C_O+H near the a-SiO$_2$/a-InGaZnO$_4$ interface (model 2), 3.7 Å from interface 1 on the amorphous InGaZnO$_4$ side
functional: DFT (r2SCAN)
remark: one site in one model; includes a wider rearrangement of the stack; an unsure charge correction; the passivant doesn't stay bonded at the defect; its depth differs with its charge; not checked against measurements
hydrogen binding energy with respect to interstitial H 5.0 Å into amorphous InGaZnO$_4$ (positive = bound), Fermi level at the valence-band maximum of amorphous InGaZnO$_4$: -0.51 eV
E$_b$(H) referenced to H interstitial 5.0 Å inside a-InGaZnO$_4$, bound > 0, E$_F$ = midgap of a-InGaZnO$_4$: -0.51 eV
binding energy relative to interstitial H 5.0 Å into amorphous InGaZnO$_4$, bound positive, Fermi level at the amorphous InGaZnO$_4$ conduction band edge: -0.51 eV